First-principles data

Task: estimate the r2SCAN+rVV10 result for W(NtBu)2(NMe2)2 adsorbed on Si(111), with one Cl on each top Si atom (intact molecule, surface coverage 0.65 nm^-2) (remark: not checked against measurements; the gap nearly closes, so it's sensitive to the cell and method).
Answer: adsorption energy (negative if bound) -0.65 eV

Q: What does r2SCAN+rVV10 give for hexagonal 4H-SiC(11-20), initially bare, with F adsorbed at 29.8 per nm² (1.07 nm^2 surface supercell) (remark: a rebuilt layer, which a real surface needn't reach)?
A: The q_Si from Bader analysis before modification, averaged over surface Si that will bond to 1 added F is 2.90 e, the Q_Bader (mean, after modification) of surface Si bonded to 1 added F is 3.03 e, the average backbond length to C before the modification for surface Si bound to 1 of the added F (intact backbonds only) is 1.889 Å and the mean d(Si–C) of intact back bonds, post-modification, surface Si with 1 added F is 1.859 Å.

Q: What does DFT-PBEsol give for a single Mo adatom on clean IrO2(110) (adsorption only, no surface reaction) (remark: the same calculation in r2SCAN+rVV10 missed its lab check; may include a change of the surface itself; rests on an intact structure that is metastable against reacting with the surface; the thin slab distorts)?
A: The E_bind vs. free atom (> 0 if bound) is 5.65 eV.

Q: What does r2SCAN+rVV10//rev-vdW-DF2 give for the reaction Al(CH3)3* → Al(CH3)2* + CH3* on Rh(211) precovered with 1.7 hfac per nm² (1.78 nm² cell, hfac: hexafluoroacetylacetonate) (remark: the same calculation in rev-vdW-DF2 missed its lab check on clean surfaces' barriers; the layer has a lower arrangement that the search missed; the layer rearranges into a higher form than its reference, and a lower one may exist; the search may have missed a lower arrangement of the layer; the slab's lower magnetic state isn't used)?
A: The ETS relative to the gas-phase reactant is -2.39 eV.

Task: estimate the DD-PBE0 on HSE06 geometries result for the Fe_Ga–Zn_Ga complex in β-Ga2O3 (space group C2/m) (charge 0, spin 2, on the Ga site with 4 O at a mean 1.84 Å and the Ga site with 6 O at a mean 2.00 Å, about C1 symmetry, nucleus: Fe with 6 O at 1.75 to 2.13 Å, part of the defect and with the most spin) (remark: transition-metal guests' couplings missed their lab check; the orbital term is left out, and may be large).
Answer: isotropic ⁵⁷Fe hyperfine coupling constant A_iso -19.1 MHz and anisotropic ⁵⁷Fe hyperfine coupling constant b (A∥ = a + 2b) -3.69 MHz

Task: estimate the r2SCAN+rVV10 result for the band of the O-H stretch of hydrogen-bonded OH bonded to three Al (the 2nd highest in wavenumber of 3 such; one mode per cell) at the reacting site after the step O-H* + SiMe3(NMe2) → O-SiMe3* + HNMe2 on hydroxylated (1-102) surface of α-Al2O3 at OH coverages of 4.1 nm⁻² (terminal) and 4.1 nm⁻² (bridging) (supercell cross-section 1.2 nm²) (remark: the product may have lower forms).
Answer: average length of the bonds undergoing the stretching vibration 1.009 Å, bond-projected interatomic force constant in Cartesian coordinates 30.2 eV/Å² and hydrogen-bonding distance r(H···O) 1.68 Å

Q: What does DFT (LDA) give for an In2SSe bilayer of GaSe-type layers in AbbA BaaB stacking, the lower layer S-In-In-Se and the upper Se-In-In-S from the bottom (stacking listed bottom to top, anions in uppercase) (remark: not checked against measurements)?
A: The VBM relative to the vacuum level above is -6.110 eV and the conduction band minimum relative to the top vacuum level is -4.916 eV.

Task: estimate the DFT-r2SCAN result for C on P's site next to a vacancy of P in zinc-blende InP (space group F-43m) (in its lowest form at each charge).
Answer: lowest principal value of the force dipole tensor at defect charge q = +2, Fermi level at the top of the valence band (positive when it dilates the crystal) 0.3 eV, middle principal elastic dipole moment at charge +2, Fermi level at VBM (sign convention: positive expands the crystal) 0.5 eV and P_max(q = +2, EF = E_VBM), largest eigenvalue of the elastic dipole tensor (positive = expansion) 2.9 eV